{"compound": "tetragonal Tl3Mg2F7 (thallium magnesium fluoride)", "space_group": "I4/mmm", "method": "DFT-r2SCAN", "average partial charge on thallium by Bader partitioning [e]": 0.86, "average partial charge on magnesium by Bader partitioning [e]": 1.80, "average partial charge on fluorine by Bader partitioning [e]": -0.88}
{"compound": "tetragonal Ti-Nb-Zn compound Ti9NbZn2", "space_group": "P4/mmm", "method": "DFT-r2SCAN", "average partial charge on titanium by Bader partitioning [e]": 0.54, "average partial charge on niobium by Bader partitioning [e]": -1.68, "average partial charge on zinc by Bader partitioning [e]": -1.59}
{"compound": "orthorhombic Mg-Ir-Zn compound Mg8IrZn2", "space_group": "Imm2", "method": "DFT-r2SCAN", "average partial charge on magnesium by Bader partitioning [e]": 1.40, "average partial charge on iridium by Bader partitioning [e]": -5.05, "average partial charge on zinc by Bader partitioning [e]": -3.06}
{"compound": "tetragonal Y-Au-Ga compound Y2Au3Ga5", "space_group": "P-4m2", "method": "DFT-r2SCAN", "average partial charge on yttrium by Bader partitioning [e]": 1.78, "average partial charge on gold by Bader partitioning [e]": -1.39, "average partial charge on gallium by Bader partitioning [e]": 0.12}
{"compound": "Mg3CuZn2", "space_group": "Cmmm", "method": "DFT-r2SCAN", "average partial charge on magnesium by Bader partitioning [e]": 1.55, "average partial charge on copper by Bader partitioning [e]": -1.72, "average partial charge on zinc by Bader partitioning [e]": -1.46}
{"compound": "triclinic C18H15BrF3NO", "space_group": "P1", "method": "r²SCAN+rVV10", "average partial charge on carbon by Bader partitioning [e]": 0.18, "average partial charge on hydrogen by Bader partitioning [e]": 0.10, "average partial charge on oxygen by Bader partitioning [e]": -1.26, "average partial charge on nitrogen by Bader partitioning [e]": -1.35, "average partial charge on bromine by Bader partitioning [e]": -0.10, "average partial charge on fluorine by Bader partitioning [e]": -0.68}
{"compound": "tetragonal Li-Ru-Sn compound LiRuSn4", "space_group": "I4/mcm", "method": "DFT-r2SCAN", "average partial charge on lithium by Bader partitioning [e]": 0.86, "average partial charge on ruthenium by Bader partitioning [e]": -0.94, "average partial charge on tin by Bader partitioning [e]": 0.02}
{"compound": "monoclinic CaCuGe3 (calcium copper germanide)", "space_group": "C2/m", "method": "DFT-r2SCAN", "average partial charge on calcium by Bader partitioning [e]": 1.39, "average partial charge on copper by Bader partitioning [e]": -0.28, "average partial charge on germanium by Bader partitioning [e]": -0.37}
{"compound": "orthorhombic Ba-Ca-Au compound BaCa2Au2", "space_group": "Cmc2_1", "method": "DFT-r2SCAN", "average partial charge on barium by Bader partitioning [e]": 1.17, "average partial charge on calcium by Bader partitioning [e]": 1.29, "average partial charge on gold by Bader partitioning [e]": -1.88}
{"compound": "monoclinic PaAsS4", "space_group": "C2", "method": "r²SCAN+rVV10", "average partial charge on protactinium by Bader partitioning [e]": 2.32, "average partial charge on arsenic by Bader partitioning [e]": 0.94, "average partial charge on sulfur by Bader partitioning [e]": -0.82}
{"compound": "cubic Ca-Ni-Ga compound Ca12Ni6Ga", "space_group": "Im-3", "method": "DFT-r2SCAN", "average partial charge on calcium by Bader partitioning [e]": 1.17, "average partial charge on nickel by Bader partitioning [e]": -1.76, "average partial charge on gallium by Bader partitioning [e]": -2.59}
{"compound": "fergusonite HoNbO4", "method": "DFT-r2SCAN", "average partial charge on holmium by Bader partitioning [e]": 2.27, "average partial charge on niobium by Bader partitioning [e]": 2.80, "average partial charge on oxygen by Bader partitioning [e]": -1.27}
{"compound": "tetragonal Ni-Au-Al compound Ni2AuAl", "space_group": "P4/mmm", "method": "DFT-r2SCAN", "average partial charge on nickel by Bader partitioning [e]": -0.29, "average partial charge on gold by Bader partitioning [e]": -1.33, "average partial charge on aluminum by Bader partitioning [e]": 1.91}
{"compound": "monoclinic Na3La2PuTe6 (sodium lanthanum plutonium telluride)", "space_group": "C2/m", "method": "r²SCAN+rVV10", "average partial charge on sodium by Bader partitioning [e]": 0.86, "average partial charge on lanthanum by Bader partitioning [e]": 1.75, "average partial charge on plutonium by Bader partitioning [e]": 1.62, "average partial charge on tellurium by Bader partitioning [e]": -1.28}
{"compound": "tetragonal Cs4CoO4 (cesium cobalt oxide)", "space_group": "I-42m", "method": "r²SCAN+U+rVV10", "average partial charge on cesium by Bader partitioning [e]": 0.81, "average partial charge on cobalt by Bader partitioning [e]": 1.63, "average partial charge on oxygen by Bader partitioning [e]": -1.22}
{"compound": "monoclinic KPbPSe4", "space_group": "P2_1/m", "method": "r²SCAN+rVV10", "average partial charge on potassium by Bader partitioning [e]": 0.83, "average partial charge on lead by Bader partitioning [e]": 1.03, "average partial charge on phosphorus by Bader partitioning [e]": 0.55, "average partial charge on selenium by Bader partitioning [e]": -0.60}
{"compound": "orthorhombic V-Ru-Pt compound V3Ru3Pt2", "space_group": "Pmmm", "method": "DFT-r2SCAN", "average partial charge on vanadium by Bader partitioning [e]": 1.19, "average partial charge on ruthenium by Bader partitioning [e]": -0.37, "average partial charge on platinum by Bader partitioning [e]": -1.24}
{"compound": "monoclinic KCu2Sc3Se6 (potassium copper scandium selenide)", "space_group": "C2/m", "method": "DFT-r2SCAN", "average partial charge on potassium by Bader partitioning [e]": 0.87, "average partial charge on copper by Bader partitioning [e]": 0.32, "average partial charge on scandium by Bader partitioning [e]": 1.78, "average partial charge on selenium by Bader partitioning [e]": -1.14}
{"compound": "orthorhombic Li2MnGeO4", "space_group": "Pmn2_1", "method": "r²SCAN+U", "average partial charge on lithium by Bader partitioning [e]": 0.89, "average partial charge on manganese by Bader partitioning [e]": 1.48, "average partial charge on germanium by Bader partitioning [e]": 2.42, "average partial charge on oxygen by Bader partitioning [e]": -1.42}
{"compound": "triclinic C12H17NO3", "space_group": "P-1", "method": "r²SCAN+rVV10", "average partial charge on carbon by Bader partitioning [e]": 0.30, "average partial charge on hydrogen by Bader partitioning [e]": 0.08, "average partial charge on oxygen by Bader partitioning [e]": -1.21, "average partial charge on nitrogen by Bader partitioning [e]": -1.35}
{"compound": "tetragonal Hf-Cu-Ga compound Hf4CuGa", "space_group": "P4/mcc", "method": "DFT-r2SCAN", "average partial charge on hafnium by Bader partitioning [e]": 0.76, "average partial charge on copper by Bader partitioning [e]": -1.49, "average partial charge on gallium by Bader partitioning [e]": -1.53}
{"compound": "LaAuGa", "space_group": "P-6m2", "method": "DFT-r2SCAN", "average partial charge on lanthanum by Bader partitioning [e]": 1.57, "average partial charge on gold by Bader partitioning [e]": -1.27, "average partial charge on gallium by Bader partitioning [e]": -0.30}
{"compound": "monoclinic AuRu2O3F6", "space_group": "Cm", "method": "DFT-r2SCAN", "average partial charge on gold by Bader partitioning [e]": 1.28, "average partial charge on ruthenium by Bader partitioning [e]": 2.31, "average partial charge on oxygen by Bader partitioning [e]": -0.79, "average partial charge on fluorine by Bader partitioning [e]": -0.59}
{"compound": "hexagonal Sc-Mn-Zn compound Sc2MnZn3", "space_group": "P6_3/mmc", "method": "DFT-r2SCAN", "average partial charge on scandium by Bader partitioning [e]": 1.43, "average partial charge on manganese by Bader partitioning [e]": -0.37, "average partial charge on zinc by Bader partitioning [e]": -0.83}